HSE06@PBE gives Al2AsSb [R3m] (+1% biaxial strain in the (0001) plane) a calculated VBM–CBM gap of 1.0 eV.

DFT-PBEsol gives monoclinic In2GaAlO6 [Cm, monoclinic] (-2% uniaxial strain parallel to [010]) a calculated VBM–CBM gap of 1.4 eV.

PBE+D3 predicts that monoclinic ordered GaAs0.625Sb0.375 [Cm, monoclinic] has a calculated VBM–CBM gap of 0.0 eV.

DFT-HSE06 predicts that tetragonal MgPb4Se2Te3 [I-4m2, tetragonal] has a calculated VBM–CBM gap of 0.9 eV.